Crystal	System	Method	Remark	Result
Cl diffusing along the Σ7 (321) grain boundary with symmetric tilt about [-111] in face-centred cubic Rh	-	RPBE	the same calculation in r2SCAN missed its lab check	vacancy-mediated migration barrier of substitutional Cl on Rh sites along [-111], as an Cl–vacancy pair 1.48 eV; vacancy-mediated migration barrier of substitutional Cl on Rh sites along [1-45], as an Cl–vacancy pair 1.61 eV; Em^[-111] (Cl interstitial/interstitialcy) 0.89 eV; Em^[1-45] (Cl interstitial/interstitialcy) 0.89 eV
Si0.5Ge0.5(100) with every dimer's Si capped by OH and its Ge by H, the OH groups on alternate sides of the row	band of the Si-O stretch of OH bonded to Si (mixed with the bend of OH bonded to Si; motion of the slab's own bonds; the lower in wavenumber of 2 such; 2 modes per cell) at the reacting site before the step O-H* + Hf(NMe2)4 → O-Hf(NMe2)3* + HNMe2, 1.2 nm² surface cell	rev-vdW-DF2	one random arrangement of the alloy	mean bond length ⟨r⟩ of the stretching bonds 1.677 Å
zinc monoxide	sulfur-nitrogen pair (S_{O}–N_{O}), charge 0, spin 1/2, about Cs symmetry, nucleus: Zn with 1 N at 1.97 Å and 3 O at 2.00 Å, 1.97 Å from the atom with the most spin	HSE	the isotropic part lacks core polarization	⁶⁷Zn A-tensor principal value closest to zero -10.1 MHz; ⁶⁷Zn HFC tensor eigenvalue of intermediate magnitude -17.5 MHz; ⁶⁷Zn HFC tensor eigenvalue of greatest magnitude -18.6 MHz
amorphous ternary oxide containing indium and gallium in a mole ratio of 1 to 5	Ga atom (bonded to 4 O at 1.81 to 1.94 Å), non-defective cell, melt-quench realization 5	HSE06 on r2SCAN geometries	such values missed their lab check; a learned potential made the glass	nuclear quadrupole coupling constant C_Q of ⁷¹Ga 25.3 MHz
polar o-ZrO2 with 6.25% of the cations replaced by Sr and 3.12% of the O sites left vacant as compensation	coherent with the (111) plane of the polar phase at -2% biaxial strain, in its own most stable orientation, one SQS supercell (Zr30Sr2O62)	r²SCAN	not checked against measurements	pseudocubic lattice parameter, shortest axis 5.055 Å; pseudocubic lattice parameter bpc, with apc ≤ bpc ≤ cpc 5.129 Å; length of the longest pseudocubic cell edge 5.268 Å
SiH2I2 adsorbed on Ni-terminated δ-Ni2Si(100) (axes b < a < c) precovered with 5.7 CO per nm²	supercell area of 1.05 nm²	RPBE//rev-vdW-DF2	the same calculation in rev-vdW-DF2 missed its lab check on clean surfaces; the layer rearranges into a higher form than its reference, and a lower one may exist; it may split as it lands	adsorption energy E_ads (negative = bound) -0.08 eV
S on O's site near the interface of amorphous HfO2 on monolayer MoS2	0.9 Å into the amorphous HfO2 from interface 2, at a site bonded to 3 Hf	TASK	one site in one model; a nearby site is lower; a lower state of another sort isn't counted; includes a wider rearrangement of the stack; not converged with the cell's size; the same calculation in HSE06 missed its lab check	effective correlation energy U_eff at charge state +3 -2.16 eV; effective correlation energy U_eff at charge state +2 2.66 eV
O vacancy with added S near the interface of SiO2 on the polar faces of 4H-SiC	0.7 Å into the amorphous SiO2 from interface 2, the C face (000-1) of 4H-SiC against SiO2	HSE	one site in one model	total spin magnetisation in charge state 0 0.00 μB; shortest bond distance from the S atom, to a neighbouring C, charge state 0 1.814 Å; intrinsic atomic orbital charge, S atom, q = 0 -0.13 e
Al2O3 on InGaZnO4 (both amorphous)	Al atom (bonded to 4 O at 1.73 to 1.79 Å; 2.3 Å from the defect's centre; 3.4 Å into the amorphous Al2O3 from the interface) at an O vacancy with added H (charge +3; 3.4 Å into the amorphous Al2O3 from the interface) in a stack	HSE06 ΔSCF	atoms' shifts narrowly missed their lab check; one small model of the interface; includes a wider rearrangement of the stack; atoms move off their sites; the passivant doesn't stay bonded at the defect; the frozen core made Al's shifts 12% off in test molecules	Al 2p core-level shift (CLS) referenced to the same atom in the defect-free cell 0.78 eV
amorphous SiO2 with 4.1 OH per nm²	reaction (O)2ZrCl2* + H2O → (O)2ZrCl(OH)* + HCl (co-reactant's ligand exchange; following O-H* + ZrCl4 → O-ZrCl3* + HCl and then O-H* + O-ZrCl3* → (O)2ZrCl2* + HCl; the grafted Zr is bonded to two O and one OH of the surface), 1.45 nm² cell	transition-state theory on rev-vdW-DF2//r2SCAN+rVV10	r2SCAN+rVV10 missed its lab check on barriers; one patch of a glass that a learned potential made; the products lie above the transition state	log10 of the first-order rate constant in s⁻¹ for barrier crossing from the adsorbed state at 400 °C 6.3
reaction Hf(CH3)2Cp2* → Hf(CH2)(CH3)Cp2* + H* on Si-terminated HfSi(210) (axes b < c < a)	-	harmonic transition-state theory on RPBE//rev-vdW-DF2	-	decadic logarithm of the forward rate coefficient in s⁻¹ at 200 °C 1.4; decadic logarithm of the forward rate coefficient in s⁻¹ at 300 °C 3.4; decadic logarithm of the forward rate coefficient in s⁻¹ at 400 °C 4.8; 300 °C reverse rate constant per site at unit coverages, log10(k/s⁻¹) 8.0; base-10 logarithm of the reactive sticking coefficient at 300 °C -15.5
charge-compensated Tb-doped tetragonal HfO2 (P42/nmc) with Tb on 18.8% of cation sites and vacancies on 4.69% of O sites	no applied stress, one SQS realization with cell contents Hf26Tb6O61	HSE	not checked against measurements; the tetragonal cell is distorted, and is tetragonal only on average; nearer to cubic than to tetragonal	pseudocubic lattice parameter, shortest axis 5.137 Å; pseudocubic lattice parameter bpc, with apc ≤ bpc ≤ cpc 5.143 Å; length of the longest pseudocubic cell edge 5.149 Å